Task: estimate the HSE06 ΔSCF on r²SCAN+rVV10 geometries result for an N atom (in C4H12N2Sb; bonded to 2 C and Sb; one of 2 alike) of the adsorbed product of the step O-H* + Sb(NMe2)3 → O-Sb(NMe2)2* + HNMe2 on hydroxylated α-cristobalite SiO2(101) (single silanols, 4.9 OH/nm²) (at a coverage of 0.61/nm²) (remark: not checked against measurements; the product may have lower forms; less sure, as electrons probably drifted into a level that the hole pulls down).
Answer: core-level N 1s binding-energy shift (relative to N bonded to 2 C and Sb in gaseous Sb(NMe2)3) 0.54 eV

Q: What does PBEsol ΔSCF on r²SCAN+rVV10 geometries give for an N atom (in C4H12HfN2; bonded to 2 C and Hf) of the adsorbed product of the step O-H* + O-Hf(NMe2)3* → (O)2Hf(NMe2)2* + HNMe2 (earlier: Hf(NMe2)4 binds at O-H and loses NMe2 as HNMe2) on amorphous HfO2 with a surface OH density of 6.7 nm⁻² (at a coverage of 0.84/nm²) (remark: not checked against measurements; one small patch, and a learned potential made the glass; the product may have lower forms)?
A: The N 1s ΔBE (ref.: N bound to 2 C and 1 Hf in gaseous Hf[N(CH3)2]4) is -0.92 eV.

Task: estimate the r²SCAN ΔSCF on HSE06 geometries result for an N atom (bonded to 2 Si at 1.63 to 1.65 Å with an angle of 118°; 2.8 Å from the defect's centre; 3.5 Å into the amorphous Si3N4 from the interface at the Ga face (0001) of GaN) at an N vacancy (charge 0; spin moment 1 μB; 5.1 Å into the amorphous Si3N4 from the interface at the Ga face (0001) of GaN) in a stack of GaN capped with Si3N4 on its polar surfaces (remark: atoms' shifts narrowly missed their lab check; one small model of the interface; the mean of any spin-split line; includes a wider rearrangement of the stack; atoms move off their sites; a lower structure may be missing).
Answer: N 1s CLS vs. the same atom with the defect absent -2.05 eV

Task: estimate the HSE06 ΔSCF on r²SCAN+rVV10 geometries result for an N atom (in C9H17N2Zr; bonded to 2 C and Zr, and to Zr of the surface) of the adsorbed product of the step O-H* + ZrCp(NMe2)3 → O-Zr(C5H5)(NMe2)2* + HNMe2 on OH-terminated m-ZrO2(001) (7.5 bridging OH nm⁻²) (at a coverage of 0.93/nm²) (remark: not checked against measurements; the product may have lower forms).
Answer: N 1s core-level binding-energy shift relative to N bonded to 2 C and Zr in gaseous ZrCp(NMe2)3, averaged over 3 such atoms 0.11 eV

Task: estimate the RPBE ΔSCF on r²SCAN+rVV10 geometries result for an N atom (bonded to 3 H, and to Cu of the surface) of intact adsorbed NH3 on clean Cu(100) (at a coverage of 0.99/nm²) (remark: not checked against measurements).
Answer: work-function-corrected N 1s binding energy shift vs. N with 3 bonded H neighbours in NH3 vapour (Φ of the adsorbate-free surface added) -0.99 eV

Q: What does r²SCAN ΔSCF on HSE06 geometries give for an N atom (bonded to 4 Ga at 1.93 to 1.97 Å; 2.3 Å from the defect's centre; 3.8 Å into the Al0.25Ga0.75N from the interface at the metal face (0001) of Al0.25Ga0.75N) at interstitial H (charge -1; 5.1 Å into the Al0.25Ga0.75N from the interface at the metal face (0001) of Al0.25Ga0.75N) in a stack of Si3N4 on the polar faces of Al0.25Ga0.75N (remark: atoms' shifts narrowly missed their lab check; one small model of the interface)?
A: The N 1s CLS vs. the same atom with the defect absent is -0.57 eV.

Task: estimate the PBEsol ΔSCF on r²SCAN+rVV10 geometries result for an N atom (in C10H24N3W; bonded to 2 C and W, and to Ti of the surface) of the adsorbed product of the step W(NtBu)2(NMe2)2 → W(NtBu)2(NMe2)* + NMe2* on clean TiN(100) slab (at a coverage of 0.86/nm²) (remark: not checked against measurements; the product may have lower forms).
Answer: core-level N 1s binding-energy shift (relative to N bonded to 2 C and W in gaseous W(NtBu)2(NMe2)2, after adding the adsorbate-free surface's work function) -1.26 eV

Q: What does PBEsol ΔSCF on HSE06 geometries give for an N atom (bonded to 4 Si at 1.79 to 1.93 Å; 4.4 Å from the defect's centre; 0.6 Å into the amorphous Si2N2O from the interface) at an N vacancy (charge +1; 3.2 Å into the amorphous Si2N2O from the interface) in a stack of Si2N2O layer on the (001) surface of silicon (remark: atoms' shifts narrowly missed their lab check; one small model of the interface)?
A: The N 1s CLS vs. the same atom with the defect absent is 1.61 eV, the ΔEB^initial(N 1s) vs. the same atom without the defect is 1.76 eV and the final-state relaxation contribution to the N 1s BE shift vs. the same atom with no defect is -0.15 eV.

Task: estimate the r²SCAN ΔSCF result for the C–H complex (C_B–H_i) in h-boron nitride (at the measured lattice, charge 0, atom: N with 2 B at 1.44 Å and 1 C at 1.48 Å, 1.5 Å from the defect) (remark: such values missed their lab check).
Answer: N 1s binding energy shift with respect to the pristine bulk 0.41 eV, initial-state component of the nitrogen 1s XPS chemical shift, referenced to the defect-free host 0.53 eV and final-state contribution to the N 1s core-level shift relative to the perfect crystal -0.12 eV

Q: What does HSE06 ΔSCF on r²SCAN+rVV10 geometries give for an N atom (in C6H18AlN3; bonded to 2 C and Al, and to Si of the surface) of reacted Al(NMe2)3 (inserted into a surface Ge-Si bond) on Si0.5Ge0.5(100)-(2×1), with one H on each dimer atom (coverage 0.82 per nm²) (remark: not checked against measurements; one random arrangement of the alloy; other products may be lower)?
A: The binding-energy shift of the N 1s photoelectron peak relative to N attached to 2 C and one Al in gaseous tris(dimethylamino)alane is 1.02 eV.

Q: What does HSE06 ΔSCF on r²SCAN+rVV10 geometries give for an N atom (in H8NSi3; bonded to 3 Si) of the adsorbed product of the step N-H* + SiH3(NSi2H6) → N-SiH2(NSi2H6)* + H2 on β-Si3N4 (0001) facet functionalized with NH2 at 6.0/nm² and NH at 6.0/nm² (at a coverage of 0.67/nm²) (remark: not checked against measurements; the product may have lower forms)?
A: The nitrogen 1s core-electron binding energy shift (ΔCEBE) from N bonded to 3 Si in gaseous SiH3(NSi2H6) is -1.60 eV.

Task: estimate the HSE06 ΔSCF on r²SCAN geometries result for interstitial W in wurtzite GaN (P63mc) (charge 0, atom: N with 4 Ga at 1.95 to 1.96 Å, 4.2 Å from the defect) (remark: such values missed their lab check; metastable, as the same atoms form a lower defect).
Answer: N 1s binding energy shift with respect to the pristine bulk 0.15 eV

Q: What does PBEsol ΔSCF on r²SCAN+rVV10 geometries give for an N atom (bonded to 2 C and Hf) of intact adsorbed HfCp(NMe2)3 on Mo(110), with half a layer of O in threefold hollows (2×1) (coverage 0.89 per nm²) (remark: not checked against measurements; at best metastable, as a reacted form is lower; the hole is probably overscreened in this small cell)?
A: The core-level N 1s binding-energy shift (relative to N bonded to 2 C and Hf in gaseous HfCp(NMe2)3, a mean over 3 such atoms, after adding the adsorbate-free surface's work function) is 0.09 eV.

Q: What does r²SCAN ΔSCF give for the Ga–vacancy complex (Ga_Al–V_Al) in aluminum nitride (charge -3, atom: N with 2 Al at 1.78 Å and 1 Ga at 1.85 Å, 1.9 Å from the defect) (remark: such values missed their lab check)?
A: The N 1s binding energy shift with respect to the pristine bulk is -2.85 eV, the initial-state component of the nitrogen 1s XPS chemical shift, referenced to the defect-free host is -2.62 eV and the final-state contribution to the N 1s core-level shift relative to the perfect crystal is -0.23 eV.

Task: estimate the PBEsol ΔSCF on r²SCAN geometries result for an N atom (bonded to 6 Ti at 2.10 to 2.20 Å; 2.9 Å from the defect's centre; 4.3 Å into the electrode from the electrode's other outer plane) at O on N's site (4.3 Å into the electrode from the electrode's outer plane) in a stack of TiN(001)/m-ZrO2(010)/TiN(001) (+5.5 O/nm²) (remark: atoms' shifts narrowly missed their lab check; one small model of the interface).
Answer: N 1s CLS vs. the same atom with the defect absent -0.04 eV, ΔEB^initial(N 1s) vs. the same atom without the defect -0.05 eV and final-state relaxation contribution to the N 1s BE shift vs. the same atom with no defect 0.01 eV

Task: estimate the HSE06 ΔSCF result for an N atom (bonded to 1 Al at 1.89 Å and 3 Ga at 1.93 to 1.98 Å; 3.2 Å from the defect's centre; 1.0 Å into the Al0.25Ga0.75N from the interface at the Ga face (0001) of GaN) at an N vacancy (charge -1; 1.0 Å into the Al0.25Ga0.75N from the interface at the Ga face (0001) of GaN) in a stack of pseudomorphic Al0.25Ga0.75N/GaN(0001) (remark: atoms' shifts narrowly missed their lab check; one small model of the interface; the alloy is an ordered stand-in).
Answer: N 1s CLS vs. the same atom with the defect absent -0.66 eV